Computed values

With DFT (PBEsol), we obtain for a two-dimensional crystal of GeAsSe an ionization potential of 5.69 eV.